DFT results

Within GGA-PBEsol, KSi2BO6 (space group P1) is found to have a mass density of 2.69 g/cc.